AlGa3N4 [Cm], Fe replacing Ga (Fe_Ga) (site 1 of 3), 1 out of 12 | r²SCAN | net μ_spin per cell 5 μ_B | maximum site-projected spin moment 3.603 μ_B
AlInAsSb [R3m], neutral In-on-As antisite defect (In_As), supercell size: 28 atoms | HSE | net μ_spin per cell 2 μ_B | maximum site-projected spin moment 0.235 μ_B
Al4Ga4P5As3 [P1], neutral Ga-site vacancy (V_Ga) (site 1 of 4), supercell size: 32 atoms | GGA-PBE (remark: doubtful: the moment doesn't fit the electron count, so bands are partly filled on this k-mesh) | net μ_spin per cell 0.674 μ_B | maximum site-projected spin moment 0.151 μ_B
WTe2, Sb replacing W (Sb_W) in a sheet, 1 out of 12 | GGA-PBE (remark: doubtful) | net μ_spin per cell 1 μ_B